Simulation summary

scalar-relativistic r²SCAN predicts that a neutral Hf atom interacting with a neutral Bi atom in vacuum (head-on approach along the lowest potential curve found, at the stated c.m. energy) (remark: not checked against measurements) has a minimum internuclear distance at a collision energy of 300 eV of 1.033 Å, a minimum internuclear distance at a collision energy of 1000 eV of 0.783 Å and a minimum internuclear distance at a collision energy of 3000 eV of 0.591 Å.
scalar-relativistic r²SCAN gives a neutral H atom interacting with a neutral Pd atom in vacuum (head-on approach along the lowest potential curve found, at the stated c.m. energy) (remark: not checked against measurements) a minimum internuclear distance at a collision energy of 1 eV of 1.072 Å, a minimum internuclear distance at a collision energy of 3 eV of 1.004 Å, a minimum internuclear distance at a collision energy of 10 eV of 0.868 Å, a minimum internuclear distance at a collision energy of 30 eV of 0.699 Å, a minimum internuclear distance at a collision energy of 100 eV of 0.507 Å and a minimum internuclear distance at a collision energy of 300 eV of 0.3446 Å.
scalar-relativistic MP2 gives a neutral Cu atom interacting with a neutral Hf atom in vacuum (head-on approach along the lowest potential curve found, at the stated c.m. energy) (remark: not checked against measurements) a minimum internuclear distance at a collision energy of 300 eV of 0.853 Å.
scalar-relativistic r²SCAN predicts that a neutral Sn atom interacting with a neutral Cs atom in vacuum (head-on approach along the lowest potential curve found, at the stated c.m. energy) (remark: not checked against measurements) has a minimum internuclear distance at a collision energy of 1000 eV of 0.743 Å and a minimum internuclear distance at a collision energy of 3000 eV of 0.534 Å.
scalar-relativistic r²SCAN predicts that a neutral F atom interacting with a neutral Cd atom in vacuum (head-on approach along the lowest potential curve found, at the stated c.m. energy) (remark: not checked against measurements) has a minimum internuclear distance at a collision energy of 1 eV of 1.545 Å, a minimum internuclear distance at a collision energy of 3 eV of 1.480 Å, a minimum internuclear distance at a collision energy of 10 eV of 1.343 Å, a minimum internuclear distance at a collision energy of 30 eV of 1.161 Å, a minimum internuclear distance at a collision energy of 100 eV of 0.912 Å and a minimum internuclear distance at a collision energy of 300 eV of 0.687 Å.
scalar-relativistic r²SCAN gives a neutral Tc atom interacting with a neutral Pd atom in vacuum (head-on approach along the lowest potential curve found, at the stated c.m. energy) (remark: not checked against measurements) a minimum internuclear distance at a collision energy of 1000 eV of 0.691 Å and a minimum internuclear distance at a collision energy of 3000 eV of 0.491 Å.
scalar-relativistic r²SCAN gives a neutral Co atom interacting with a neutral Se atom in vacuum (head-on approach along the lowest potential curve found, at the stated c.m. energy) (remark: not checked against measurements) a minimum internuclear distance at a collision energy of 300 eV of 0.787 Å, a minimum internuclear distance at a collision energy of 1000 eV of 0.563 Å and a minimum internuclear distance at a collision energy of 3000 eV of 0.3926 Å.
scalar-relativistic ωB97M-V gives a neutral Ti atom interacting with a neutral Fe atom in vacuum (head-on approach along the lowest potential curve found, at the stated c.m. energy) (remark: not checked against measurements) a minimum internuclear distance at a collision energy of 1 eV of 1.461 Å, a minimum internuclear distance at a collision energy of 3 eV of 1.372 Å, a minimum internuclear distance at a collision energy of 10 eV of 1.239 Å, a minimum internuclear distance at a collision energy of 30 eV of 1.082 Å, a minimum internuclear distance at a collision energy of 100 eV of 0.875 Å and a minimum internuclear distance at a collision energy of 300 eV of 0.688 Å.
scalar-relativistic ωB97M-V predicts that a neutral S atom interacting with a neutral Cl atom in vacuum (head-on approach along the lowest potential curve found, at the stated c.m. energy) (remark: not checked against measurements) has a minimum internuclear distance at a collision energy of 1 eV of 1.552 Å, a minimum internuclear distance at a collision energy of 3 eV of 1.490 Å, a minimum internuclear distance at a collision energy of 10 eV of 1.359 Å, a minimum internuclear distance at a collision energy of 30 eV of 1.180 Å, a minimum internuclear distance at a collision energy of 100 eV of 0.937 Å and a minimum internuclear distance at a collision energy of 300 eV of 0.667 Å.
scalar-relativistic LDA gives a neutral Pt atom interacting with a neutral Pb atom in vacuum (head-on approach along the lowest potential curve found, at the stated c.m. energy) (remark: not checked against measurements; lacks spin-orbit coupling, which matters here) a minimum internuclear distance at a collision energy of 1 eV of 1.885 Å, a minimum internuclear distance at a collision energy of 3 eV of 1.839 Å, a minimum internuclear distance at a collision energy of 10 eV of 1.724 Å, a minimum internuclear distance at a collision energy of 30 eV of 1.552 Å and a minimum internuclear distance at a collision energy of 100 eV of 1.301 Å.
scalar-relativistic MP2 gives a neutral Ti atom interacting with a neutral Br atom in vacuum (head-on approach along the lowest potential curve found, at the stated c.m. energy) (remark: not checked against measurements) a minimum internuclear distance at a collision energy of 1000 eV of 0.546 Å.
scalar-relativistic ωB97M-V predicts that a neutral Rb atom interacting with a neutral Ru atom in vacuum (head-on approach along the lowest potential curve found, at the stated c.m. energy) (remark: not checked against measurements) has a minimum internuclear distance at a collision energy of 1000 eV of 0.654 Å and a minimum internuclear distance at a collision energy of 3000 eV of 0.4669 Å.
scalar-relativistic ωB97M-V predicts that a neutral P atom interacting with a neutral Xe atom in vacuum (head-on approach along the lowest potential curve found, at the stated c.m. energy) (remark: not checked against measurements) has a minimum internuclear distance at a collision energy of 1 eV of 2.692 Å, a minimum internuclear distance at a collision energy of 3 eV of 2.080 Å, a minimum internuclear distance at a collision energy of 10 eV of 1.740 Å, a minimum internuclear distance at a collision energy of 30 eV of 1.454 Å, a minimum internuclear distance at a collision energy of 100 eV of 1.127 Å and a minimum internuclear distance at a collision energy of 300 eV of 0.831 Å.
scalar-relativistic CCSD(T) gives a neutral Al atom interacting with a neutral Sr atom in vacuum (head-on approach along the lowest potential curve found, at the stated c.m. energy) (remark: not checked against measurements) a minimum internuclear distance at a collision energy of 1 eV of 2.432 Å, a minimum internuclear distance at a collision energy of 3 eV of 2.119 Å, a minimum internuclear distance at a collision energy of 10 eV of 1.710 Å, a minimum internuclear distance at a collision energy of 30 eV of 1.362 Å, a minimum internuclear distance at a collision energy of 100 eV of 1.025 Å and a minimum internuclear distance at a collision energy of 300 eV of 0.734 Å.
scalar-relativistic MP2 predicts that a neutral O atom interacting with a neutral Ga atom in vacuum (head-on approach along the lowest potential curve found, at the stated c.m. energy) (remark: not checked against measurements; less sure, as one determinant describes the pair poorly) has a minimum internuclear distance at a collision energy of 3000 eV of 0.2505 Å.
scalar-relativistic LDA predicts that an isolated pair of neutral Ar and Xe atoms (lowest electronic state found, head-on collision, by centre-of-mass energy) (remark: the same calculation in r2SCAN missed its lab check on noble gases' repulsion below 80 eV) has a minimum internuclear distance at a collision energy of 1000 eV of 0.599 Å and a minimum internuclear distance at a collision energy of 3000 eV of 0.4057 Å.
scalar-relativistic LDA predicts that a neutral Rb atom interacting with a neutral Lu atom in vacuum (head-on approach along the lowest potential curve found, at the stated c.m. energy) (remark: not checked against measurements) has a minimum internuclear distance at a collision energy of 1000 eV of 0.682 Å and a minimum internuclear distance at a collision energy of 3000 eV of 0.504 Å.
scalar-relativistic PBE0 predicts that an isolated pair of neutral O and Bi atoms (lowest electronic state found, head-on collision, by centre-of-mass energy) (remark: not checked against measurements) has a minimum internuclear distance at a collision energy of 300 eV of 0.730 Å, a minimum internuclear distance at a collision energy of 1000 eV of 0.510 Å and a minimum internuclear distance at a collision energy of 3000 eV of 0.3429 Å.
scalar-relativistic CCSD(T) gives a neutral Ne atom interacting with a neutral I atom in vacuum (head-on approach along the lowest potential curve found, at the stated c.m. energy) (remark: not checked against measurements) a minimum internuclear distance at a collision energy of 1000 eV of 0.506 Å and a minimum internuclear distance at a collision energy of 3000 eV of 0.3358 Å.
scalar-relativistic LDA gives a neutral Na atom interacting with a neutral S atom in vacuum (head-on approach along the lowest potential curve found, at the stated c.m. energy) (remark: not checked against measurements) a minimum internuclear distance at a collision energy of 1000 eV of 0.3716 Å and a minimum internuclear distance at a collision energy of 3000 eV of 0.2282 Å.
scalar-relativistic MP2 gives a neutral Mg atom interacting with a neutral Te atom in vacuum (head-on approach along the lowest potential curve found, at the stated c.m. energy) (remark: not checked against measurements; the basis may hold a barely bound electron too tightly) a minimum internuclear distance at a collision energy of 3000 eV of 0.3571 Å.
scalar-relativistic MP2 predicts that an isolated pair of neutral P and Ba atoms (lowest electronic state found, head-on collision, by centre-of-mass energy) (remark: not checked against measurements; less sure, as one determinant describes the pair poorly) has a minimum internuclear distance at a collision energy of 10 eV of 1.692 Å.
scalar-relativistic LDA predicts that a homonuclear pair of neutral magnesium atoms in isolation (head-on approach along the lowest potential curve found, at the stated c.m. energy) (remark: not checked against measurements) has a minimum internuclear distance at a collision energy of 1000 eV of 0.3452 Å and a minimum internuclear distance at a collision energy of 3000 eV of 0.2112 Å.
scalar-relativistic CCSD(T) predicts that a neutral Ge atom interacting with a neutral Tl atom in vacuum (head-on approach along the lowest potential curve found, at the stated c.m. energy) (remark: not checked against measurements; lacks spin-orbit coupling, which matters here) has a minimum internuclear distance at a collision energy of 1 eV of 2.016 Å, a minimum internuclear distance at a collision energy of 3 eV of 1.889 Å, a minimum internuclear distance at a collision energy of 10 eV of 1.670 Å, a minimum internuclear distance at a collision energy of 30 eV of 1.434 Å and a minimum internuclear distance at a collision energy of 100 eV of 1.167 Å.
scalar-relativistic MP2 gives a neutral S atom interacting with a neutral Ta atom in vacuum (head-on approach along the lowest potential curve found, at the stated c.m. energy) (remark: not checked against measurements; lacks spin-orbit coupling, which matters here; less sure, as one determinant describes the pair poorly) a minimum internuclear distance at a collision energy of 100 eV of 1.044 Å.
scalar-relativistic MP2 predicts that an isolated pair of neutral K and Se atoms (lowest electronic state found, head-on collision, by centre-of-mass energy) (remark: not checked against measurements) has a minimum internuclear distance at a collision energy of 1 eV of 2.022 Å, a minimum internuclear distance at a collision energy of 3 eV of 1.888 Å, a minimum internuclear distance at a collision energy of 10 eV of 1.636 Å, a minimum internuclear distance at a collision energy of 30 eV of 1.338 Å, a minimum internuclear distance at a collision energy of 100 eV of 1.044 Å and a minimum internuclear distance at a collision energy of 300 eV of 0.775 Å.
scalar-relativistic LDA predicts that a neutral V atom interacting with a neutral Re atom in vacuum (head-on approach along the lowest potential curve found, at the stated c.m. energy) (remark: not checked against measurements) has a minimum internuclear distance at a collision energy of 300 eV of 0.835 Å, a minimum internuclear distance at a collision energy of 1000 eV of 0.628 Å and a minimum internuclear distance at a collision energy of 3000 eV of 0.4515 Å.
scalar-relativistic CCSD(T) predicts that a neutral Li atom interacting with a neutral Rh atom in vacuum (head-on approach along the lowest potential curve found, at the stated c.m. energy) (remark: not checked against measurements) has a minimum internuclear distance at a collision energy of 1 eV of 1.535 Å, a minimum internuclear distance at a collision energy of 3 eV of 1.359 Å, a minimum internuclear distance at a collision energy of 10 eV of 1.139 Å, a minimum internuclear distance at a collision energy of 30 eV of 0.932 Å, a minimum internuclear distance at a collision energy of 100 eV of 0.696 Å and a minimum internuclear distance at a collision energy of 300 eV of 0.4971 Å.
scalar-relativistic Hartree-Fock gives a neutral N atom interacting with a neutral Ti atom in vacuum (head-on approach along the lowest potential curve found, at the stated c.m. energy) (remark: not checked against measurements) a minimum internuclear distance at a collision energy of 3000 eV of 0.212 Å.
scalar-relativistic Hartree-Fock predicts that a neutral N atom interacting with a neutral As atom in vacuum (head-on approach along the lowest potential curve found, at the stated c.m. energy) (remark: not checked against measurements) has a minimum internuclear distance at a collision energy of 1 eV of 1.411 Å, a minimum internuclear distance at a collision energy of 3 eV of 1.333 Å, a minimum internuclear distance at a collision energy of 10 eV of 1.197 Å, a minimum internuclear distance at a collision energy of 30 eV of 1.033 Å, a minimum internuclear distance at a collision energy of 100 eV of 0.809 Å and a minimum internuclear distance at a collision energy of 300 eV of 0.582 Å.
scalar-relativistic CCSD(T) gives a neutral Ru atom interacting with a neutral Ba atom in vacuum (head-on approach along the lowest potential curve found, at the stated c.m. energy) (remark: not checked against measurements) a minimum internuclear distance at a collision energy of 3000 eV of 0.519 Å.
scalar-relativistic PBE0 gives a neutral Ne atom interacting with a neutral Ga atom in vacuum (head-on approach along the lowest potential curve found, at the stated c.m. energy) (remark: not checked against measurements) a minimum internuclear distance at a collision energy of 1 eV of 1.957 Å, a minimum internuclear distance at a collision energy of 3 eV of 1.641 Å, a minimum internuclear distance at a collision energy of 10 eV of 1.337 Å, a minimum internuclear distance at a collision energy of 30 eV of 1.098 Å, a minimum internuclear distance at a collision energy of 100 eV of 0.859 Å and a minimum internuclear distance at a collision energy of 300 eV of 0.633 Å.